DFT results

Ba-Ga-Al compound Ba₂GaAl (R3m), neutral antisite gallium on the aluminum sublattice, 28-atom supercell, elemental reference states; HSE06 (remark: doubtful: it includes the strain energy of another functional's geometry); defect formation energy -0.34 eV
Sr3Pd3Si (P-1), neutral Pd vacancy (next to 2 Pd), 28-atom cell, from the pure elements; PBEsol; defect formation energy 1.25 eV
CoNiAl3 (Imm2), (010) surface, 3.6 Å film; MACE-MPA-0 (machine-learned potential); surface energy 1.60 J/m2
Mn-Co-Pt compound Mn₆Co₅Pt (Immm), (001) face, t_film = 18.2 Å; PBEsol; work function 4.69 eV
Cr-Ir compound CrIr₅ (Amm2), neutral missing iridium atom (site 2 of 5), 36-atom supercell, Cr-rich conditions; PET-OMat-S (machine-learned potential); defect formation energy 1.64 eV
Fe2Sb2SeS (P-1); WC (remark: doubtful: it includes the strain energy of another functional's geometry); energy of formation -0.42 eV/atom
manganese cobalt tungsten germanide (Mn₆Co₆WGe₅) (P6̄2m), pair in the far arrangement; PBEsol; lattice constant a 6.991 Å; lattice constant c 10.02 Å; shortest distance between the two W atoms 5.009 Å
zirconium titanium oxide (Zr₂TiO₆) (P4₂/mnm), (001) face, t_film = 14.1 Å; HISS; electron affinity 1.35 eV
francium rubidium antimonide (Fr₂RbSb) (P6₃/mmc), (0001) face, t_film = 12.0 Å; r²SCAN; electron affinity 1.50 eV
Al₄CoFeIr₄Ni₂Zr₄ (I4̄2m); WC; density of states within about 0.4 eV of the Fermi level 0.516 states/eV per atom; spin polarisation near the Fermi level 20.33 %; largest spin moment on one atom 0.995 μB
CeCu2Si2 (I4/mmm), (100) surface, 6.0 Å film; LDA (remark: doubtful: it includes the strain energy of another functional's geometry); surface energy 1.93 J/m2
Lu-Ti-Co compound LuTi₇Co₈ (I4/mmm), dopants on nearby sites; r²SCAN; shortest distance between the two Lu atoms 3.050 Å
B₆BrK₃O₁₀ (R3m), rubidium replacing potassium, substitution level 1/6; r²SCAN; substitution energy 0.13 eV
AsCu₃S₂Se₂ (Fmm2), phosphorus replacing arsenic, substitution level 1/4; HSE06 (remark: doubtful: it includes the strain energy of another functional's geometry); substitution energy -0.50 eV
Mg-Rh-Pd-Zn compound MgRhPdZn (F4̄3m), (110) face, t_film = 8.6 Å; HISS+SOC; work function 4.34 eV
Sr-Ti-Pt-Al compound SrTiPt₂Al (I4̄m2), tin replacing aluminum, substitution level 1/5; HSE06; substitution energy 0.56 eV
YPtPdIn (F-43m); PET-MAD-S 1.6 (machine-learned potential); shear modulus (Hill average) 20.19 GPa; Young's modulus (Hill average) 57.04 GPa; elastic constant C11 122.1 GPa; elastic constant C12 102.1 GPa; elastic constant C44 32.15 GPa; Poisson's ratio (Hill average) 0.413
Co-Ni-Cu-Al compound CoNiCuAl (F4̄3m), (110) face, t_film = 7.9 Å; LDA (remark: doubtful); work function 5.05 eV
GeO₄Rh (Cmmm); SevenNet-l3i5 (machine-learned potential); energy of formation -1.11 eV/atom
hafnium vanadium germanide (HfVGe) (P4/nmm), (001) face, t_film = 14.4 Å; WC (remark: doubtful: it includes the strain energy of another functional's geometry); surface energy 2.37 J/m2
manganese iron tantalum oxide (Mn₂FeTaO₆) (R3), neutral antisite manganese on the iron sublattice, 40-atom supercell, elemental reference states; LAK (remark: doubtful: it includes the strain energy of another functional's geometry); defect formation energy -0.43 eV
InSbTe₂, arsenic replacing tellurium (5-fold site) in a sheet, substitution level 1/16; WC (remark: doubtful); work function 4.06 eV
W-Cr compound W₃Cr (Fm3̄m); LDA; density of states within about 0.2 eV of the Fermi level 0.540 states/eV per atom; mean Fermi velocity 4.281 10⁵ m/s
ruthenium bismuth oxide (RuBiO₄) (Cmcm); MGGAC; density of states within about 0.4 eV of the Fermi level 0.365 states/eV per atom; spin polarisation near the Fermi level 46.16 %; largest spin moment on one atom 0.850 μB